DFT results

* the gas-phase dissociation NiCl2(thf) → NiCl(thf) + Cl, thf: tetrahydrofuran: B2GP-PLYP-D3(BJ)//ωB97X-D3(BJ) (remark: not checked against measurements) 0 K bond dissociation energy 2.84 eV
* the reaction C2H5* + O* → C2H4* + OH* on Mo(321): r2SCAN+rVV10//rev-vdW-DF2 (remark: not checked against measurements) reaction energy E_rxn, non-interacting separate adsorbates 0.36 eV
* ionization of [VCl(H2O)5]²⁺ in water to H⁺ and the conjugate base [VCl(OH)(H2O)4]⁺: PBE0-D3(BJ)/SMD//B3LYP-D4 with 12 explicit outer waters (remark: the same calculation in ωB97M-V/SMD missed its lab check; the method's mean absolute error on like measurements is 2.2 log units) acid ionization constant (pK_a) at 25 °C 0.1
* isolated neutral Na–As diatomic system, lowest electronic state found, unrestricted calculation: scalar-relativistic r2SCAN net number of unpaired electrons at 2 Å 2, net number of unpaired electrons at 2.2 Å 2, net number of unpaired electrons at 2.4 Å 2
* amorphous indium-gallium oxide (2:1 In:Ga), Ga atom (bonded to 4 O; 3.78 Å from the defect) at an O vacancy holding one H (charge -1; as H on metal; the missing O was bonded to 3 In and 1 Ga; nearest metals In at 1.7 Å, Ga at 2.2 Å, In at 2.2 Å, Ga at 2.5 Å and Ga at 3.5 Å): LAK on r2SCAN geometries (remark: such values missed their lab check; a learned potential made the glass; metals trap two of the electrons, and in HSE06 such forms are almost never as stable as charge +1) gallium-71 quadrupolar coupling C_Q 17.4 MHz
* wurtzite GaN, Rh_i defect, total magnetic moment 1 μB for q = +2 and 2 μB for q = +1: DFT-HSE06 (remark: from an extrapolated curve; such barriers missed their lab check, and real ones can be far lower) classical electron trapping barrier from configuration-coordinate potential energy curves, defect charge +2 before capture 0.25 eV, classical hole capture barrier at charge +1 from the configuration coordinate diagram 0.18 eV
* amorphous oxide with a metal composition of In:Ga:Zn = 1:3:2, Ga atom (bonded to 5 O; 2.62 Å from the defect) at an O vacancy holding two H (charge +2; as one H on metal and a hydroxyl; the missing O was bonded to 2 In, 1 Ga and 1 Zn; nearest metals Ga at 1.7 Å, In at 2.2 Å, Zn at 2.6 Å, In at 2.7 Å and Ga at 3.7 Å): LAK on r2SCAN geometries (remark: such values missed their lab check; a learned potential made the glass) gallium-71 quadrupolar coupling C_Q 16.1 MHz
* gaseous Mo(OMe)3, name: trimethoxomolybdenum: ωB97M-V//ωB97X-D3(BJ) ground-state spin multiplicity (2S + 1) 4
* α-quartz SiO2 (P3221), As on Si's site next to interstitial H, charge +1, spin 1/2, about C1 symmetry, nucleus: O with 1 H at 0.99 Å, 1 Si at 1.68 Å and 1 As at 2.20 Å, 2.2 Å from the atom with the most spin: r2SCAN on HSE06 geometries (remark: this charge is never the stable one; in a test radical the isotropic part was over 25% off the all-electron value) ¹⁷O isotropic hyperfine coupling constant -176 MHz, electron–nuclear dipolar coupling constant T for ¹⁷O (A∥ = A_iso + 2T) -31.7 MHz
* fcc-Cu(111)/melt-quenched-TaN/fcc-Cu(111) stack with a barrier of about 15 Å, E_min of 3 small samples, layers bottom to top, close-packed rows parallel, leads mutually aligned: DFT-r2SCAN (remark: this method missed its lab check; a learned potential made the glass) W_sep (rigid) at the weakest rigid cut 2.88 J m⁻², work of separation after relaxation at the weakest rigid cleavage plane 2.74 J m⁻², unrelaxed Wad, lower Cu/TaN 3.54 J m⁻², W_sep (rigid), TaN to upper Cu 3.47 J m⁻²
* Si-O bond-breaking step in wet etching of low-k SiCOH (modeled by the Si(CH3)2F-OSiH3 cluster) by aqueous OH⁻, plus 3 explicit H2O, etchant conc. 1 M, proceeding associatively: DLPNO-CCSD(T)/CBS//B3LYP-D4 plus ωB97M-V/SMD solvation (remark: this method missed its lab check) effective activation Gibbs energy at 25 °C (maximum rise above the lowest preceding minimum, reactants included) 54.9 kJ/mol, log10 of the per-bond transition state theory rate in s⁻¹ at 25 °C in 1 M etchant 3.2
* isolated neutral Sc–Ag diatomic system, lowest-energy state found, with respect to the isolated atoms: scalar-relativistic PBE0 (remark: not checked against measurements) interatomic potential energy U(r) at r = 0.6 Å 976.3 eV, interatomic potential energy U(r) at r = 0.7 Å 553.9 eV, interatomic potential energy U(r) at r = 0.8 Å 323.5 eV, interatomic potential energy U(r) at r = 0.9 Å 197.3 eV, interatomic potential energy U(r) at r = 1 Å 124.6 eV, interatomic potential energy U(r) at r = 1.1 Å 80.40 eV
* anatase TiO2 (I41/amd), nearest-neighbor H_i–Mg_Ti pair, minimum-energy configuration at every charge state: DFT-r2SCAN (remark: not checked against measurements) algebraically smallest eigenvalue of Pij, the elastic dipole tensor, in the -1 charge state with EF at the valence-band edge (positive if the crystal expands) 2.9 eV, P2 (principal elastic dipole components ordered P1 ≤ P2 ≤ P3, positive = expansive), q = -1, EF = E_VBM 7.5 eV, largest elastic dipole eigenvalue at charge -1, Fermi energy at the valence-band maximum (positive if the lattice expands) 11.8 eV
* loss of one H atom from adsorbed CHCHCHCHC to the Ru(10-11) surface, leaving CCHCHCHC* and H*: RPBE//rev-vdW-DF2 (remark: not checked against measurements) reaction energy E_rxn, non-interacting separate adsorbates -0.33 eV
* an adatom of Y on free-standing monolayer 2H-MoS2: DFT-HSE06 (remark: the same atoms are lower as another defect; the spin is unsure; such sites, shapes and spins missed their lab check) total spin magnetisation (q = +1) 2 μB
* gas-phase dissociative electron attachment e⁻ + W(vinyl)Cl5 → W(vinyl)Cl4 + Cl⁻: r2SCAN-D4//ωB97X-D3(BJ) (remark: not checked against measurements) thermochemical onset at 0 K -1.40 eV
* Ni3Al (Pm-3m), F migration by the interstitial mechanism, under 1 bar of F2, as if the solution stayed dilute and no compound formed: r2SCAN+rVV10 + harmonic transition-state theory on rescaled r2SCAN geometries and vibrations (remark: not checked against measurements; run without spin, though r2SCAN would give the crystal moments) common logarithm of the permeability coefficient in atoms per metre per second at 100 °C 1.4, common logarithm of the permeability coefficient in atoms per metre per second at 400 °C 8.9, common logarithm of the permeability coefficient in atoms per metre per second at 800 °C 12.3
* adsorbate-free Co(0001), surface Co atom (bonded to 9 Co, and to Cl of the adsorbate; level with the adsorbate-free surface's top heavy atom; one of 2 alike) beside reacted ClF3 (split into Cl (on Co) and 3 × F (on Co)), 1.19 nm⁻² coverage: r2SCAN+rVV10 (remark: other products may be lower) shortest Co–Co bond length 2.41 angstrom, maximum Co–Co bond length 2.54 angstrom, Co–Cl(ads) bond length 2.32 angstrom
* Ru(CH3C(CH)C(CH2)CH3)(CO)3 adsorbed on Ru/Si-terminated CsCl-type RuSi(110): RPBE//rev-vdW-DF2 (remark: the same calculation in rev-vdW-DF2 missed its lab check) formation energy referenced to solid Ru and gas-phase CH4, H2O and H2 12.92 eV
* the reaction cyclo[C(CH3)(SiH)CHCHCHCH]* → (MeCp)* + SiH* on Si-terminated PtSi(011) (axes b < a < c): r2SCAN+rVV10//rev-vdW-DF2 (remark: not checked against measurements) reaction energy E_rxn, non-interacting separate adsorbates 0.11 eV
* gas-phase reaction Cu(OiPr) → CuH + Me2CO: PBE0-D3(BJ) (remark: not checked against measurements) one-step enthalpy of the transition state relative to the reactants at 298 K 97.3 kJ/mol, STS − S_reactants at 298 K and 1 bar, single step -6 J/(mol K)
* gas-phase reaction MoCl5(NHMe2) → MoCl5 + HNMe2: PBE0-D3(BJ) (remark: this method missed its lab check) bond-breaking enthalpy at 298 K 111.2 kJ/mol, reaction entropy change at 298 K, 1 bar 175 J/(mol K)
* amorphous silicon nitride with 20 at.% incorporated H (SiN:H, simulated as Si44N62H26), reaction Si-H + CH3OH → Si-OCH3 + H2 of one molecule with one Si-H bond, for the bond that gave the lowest TS in the search: r2SCAN on r2SCAN+rVV10 geometries (remark: barely checked against measurements; the glass is a bond-switching model; probably about 0.2 eV too low, to judge by coupled cluster on molecules) energy barrier relative to the most stable pre-reaction complex at the bond 1.54 eV
* α-AlF3(01-12) at its fivefold site, reaction Al(Me2amd)* + 2 F* → Al vacancy + AlF2(Me2amd)(g) (Me2amd = N,N'-dimethylacetamidinate) at a top Al atom (originally bonded to 5 F), 1.92 nm² cell: rev-vdW-DF2//r2SCAN+rVV10 (remark: not checked against measurements) etch product desorption energy 5.25 eV
* an O vacancy in amorphous InGaZnO4 (cooled at 270 K/ps), 168-atom sample no. 1, Fermi level at the conduction band minimum, against ½O2: DFT-HSE06 (remark: a learned potential made the glass; not checked against measurements) defect formation energy at the lowest-energy site, q = 0 2.65 eV
* wurtzite ZnO (P63mc), O_i defect, charge 0, C1 but nearly Cs symmetry, local vibrational mode: the 2nd highest of 4, mostly of atoms other than the defect's O: DFT-r2SCAN (remark: may lie within the host's longitudinal optical band) fractional contribution to the kinetic energy of the mode from one oxygen atom located 1.47 Å from the defect oxygen 0.77, fractional contribution of a nearby zinc atom to the kinetic energy of the mode (greater of 2 such contributions) 0.04, fractional contribution of a nearby zinc atom to the kinetic energy of the mode (lesser of 2 such contributions) 0.03
* amorphous organosilicate dielectric (SiCOH) with a CH2 bridge fraction of 0.25 (model composition Si32C16O48H32), one H2O molecule, at one cell's limiting aperture, a ring window of 7 Si and 7 O atoms, centered 2.32 Å from the closest atom of the undeformed glass, nearest contact H–O 1.78 Å: transition-state theory on r2SCAN+rVV10 (remark: not checked against measurements; the glass is a bond-switching model; uncertain by an order of magnitude or more; a real film may be far more permeable) decimal logarithm of the permeability P (mol m⁻¹ s⁻¹ Pa⁻¹) of that simulation cell in the dilute-gas limit at 200 °C -15.1, decimal logarithm of the permeability P (mol m⁻¹ s⁻¹ Pa⁻¹) of that simulation cell in the dilute-gas limit at 400 °C -15.2
* an isolated pair of neutral Al and Ir atoms, lowest electronic state found, classical scattering by the repulsive part of the potential, Al striking Ir at rest, by laboratory energy: scalar-relativistic r2SCAN (remark: not checked against measurements) Sn at 114 eV 94.2 eV Å², Sn at 342 eV 176 eV Å², Sn at 1140 eV 306 eV Å², Sn at 3421 eV 465 eV Å²
* AlN (P63mc), γ-line for a rigid shift of 1/3[-12-10] on the (10-10) plane, slip between atomic layers 1.78 Å apart, 2% in-plane biaxial compression: DFT-r2SCAN Burgers vector magnitude of the slip 3.045 angstrom
* In2O3 in the amorphous phase, In atom (bonded to 5 O; 2.85 Å from the defect) at an O vacancy (charge +2; the missing O was bonded to 4 In; nearest metals In at 2.2 Å, In at 2.5 Å, In at 2.9 Å, In at 3.0 Å and In at 3.6 Å): HSE06 on r2SCAN geometries (remark: such values missed their lab check, which had only other elements; a learned potential made the glass) ¹¹⁵In NMR quadrupolar coupling parameter C_Q 314 MHz
* amorphous oxide with a metal composition of In:Ga:Zn = 2:2:1, O atom (bonded to 2 Ga and 1 Zn; 3.50 Å from the defect) at interstitial H (charge -1; as a hydroxyl; nearest metals Zn at 2.5 Å, In at 2.7 Å, In at 2.8 Å, Ga at 2.9 Å and Zn at 2.9 Å): DFT-r2SCAN (remark: not checked against measurements; a learned potential made the glass; it may ionize in a larger cell; metals trap two of the electrons, and in HSE06 such forms are almost never as stable as charge +1; includes a lasting rearrangement of the glass; without the cell's charged background, about 0.2 eV higher per unit of positive charge; with the core hole its sign may differ) initial-state O 1s core-level binding energy shift relative to the O average in the defect-free film -0.23 eV, O 1s binding energy shift in the initial-state approximation, relative to the same atom without the defect 0.21 eV
* Rh(111) with its terrace covered by 1.0 Cl per nm², etch step *RhCl2 + *Cl → RhCl3(g) (the Rh is an adatom, and takes Cl from the terrace), 0.99 nm² supercell: r2SCAN+rVV10 (remark: not checked against measurements; r2SCAN+rVV10's magnetism here may be an artefact) reaction energy excluding product desorption 0.39 eV, E_rxn to the adsorbed product (lowest-energy configuration found) 0.32 eV